Computed values

Calculations on monoclinic Pt3Cu16Au2Zn3 (space group C2) (two solute atoms far from each other) with AM05 yield a density of states within about 0.4 eV of the Fermi level of 0.342 states/eV per atom.

With SOGGA11, we obtain for rhombohedral Y3Sc2 (space group R-3m) a density of states within about 0.4 eV of the Fermi level of 1.731 states/eV per atom.

With WC, we obtain for Sr2RuCoO6 (space group C2/m) a density of states within about 0.4 eV of the Fermi level of 0.653 states/eV per atom, a spin polarisation near the Fermi level of 9.51 % and a largest spin moment on one atom of 2.571 μB.

With GGA-PBEsol, we obtain for a neutral Ta-on-Mo antisite (next to 2 Mo and 6 W) in TaW8Mo3 (space group C2/m) (36-atom cell) a density of states within about 0.4 eV of the Fermi level of 0.466 states/eV per atom.

With r²SCAN+SOC, we obtain for Ta substituting for Mo (site 3 of 3) in Mo5B2P (space group I4/mcm) (10% Ta) a density of states within about 0.4 eV of the Fermi level of 0.589 states/eV per atom.

With BEEF-vdW, we obtain for Li on the Si site in tetragonal Zr2Si (space group I4/mcm) (1 of 8 replaced) a density of states within about 0.4 eV of the Fermi level of 0.761 states/eV per atom.

With r²SCAN, we obtain for In substituting for Ge in Hf5Ge3 (space group P63/mcm) (1 in 12) a density of states within about 0.4 eV of the Fermi level of 0.461 states/eV per atom.

With GGA-PBEsol, we obtain for hexagonal TaNbIrAl3 (space group P63mc) a density of states within about 0.4 eV of the Fermi level of 0.529 states/eV per atom and an energy of mixing from Ta2IrAl3 and Nb2IrAl3 in the P63/mmc structure of 1.468 meV/atom.

With r²SCAN, we obtain for La2VRh3As4 (space group P-4m2) a density of states within about 0.4 eV of the Fermi level of 0.464 states/eV per atom, a spin polarisation near the Fermi level of 9.07 % and a largest spin moment on one atom of 2.218 μB.

Calculations on Fe on the Co site (site 1 of 4) in hexagonal Co3Pd2 (space group P-6m2) (x_Fe = 16.7%) with HSE03 yield a density of states within about 0.4 eV of the Fermi level of 0.429 states/eV per atom, a spin polarisation near the Fermi level of -44.93 %, a net spin moment of the cell of 14.22 μB and a largest spin moment on one atom of 3.196 μB.

With GGA-PBEsol, we obtain for neutral antisite Al on the B sublattice in tetragonal Ru4Al3B2 (space group P4/mmm) (simulation box of 36 atoms) a density of states within about 0.4 eV of the Fermi level of 0.314 states/eV per atom.

Calculations on Nb2Mo8CuPtAl4 (space group Cm) with r²SCAN yield a density of states within about 0.4 eV of the Fermi level of 0.550 states/eV per atom and an energy of mixing from NbMo4CuAl2 and NbMo4PtAl2 in the Pm structure of -9.613 meV/atom.

Calculations on neutral antisite Se on the S sublattice (next to 3 Ta) in trigonal Hf2TaS2Se4 (space group P3m1) (simulation box of 36 atoms) with r²SCAN+rVV10+SOC yield a density of states within about 0.4 eV of the Fermi level of 0.266 states/eV per atom.

Calculations on gamma-MoC (space group P-6m2) with rev-vdW-DF2 yield a density of states within about 0.4 eV of the Fermi level of 0.233 states/eV per atom.

Calculations on Mo substituting for V in gamma-VH2 (space group Fm-3m) (1 in 16) with HSE12 yield a density of states within about 0.4 eV of the Fermi level of 0.365 states/eV per atom.

With r²SCAN+SOC, we obtain for a neutral Cu-site vacancy (site 1 of 2) in tetragonal Y5ScCu4 (space group P4/mmm) (simulation box of 40 atoms) a density of states within about 0.4 eV of the Fermi level of 0.932 states/eV per atom.